compound  symmetry  theory  magnetic moment per atom [μ_B/atom]
Pd₄Al₅Si₃  P-43m  GGA-PBEsol  0.00
YSn₂  Cmmm  r²SCAN  0.00
Ca₄Ti₃O₁₀  Pbca  r²SCAN  0.00
Cs₂LiAlF₆  P-3m1  r2SCAN+rVV10  0.00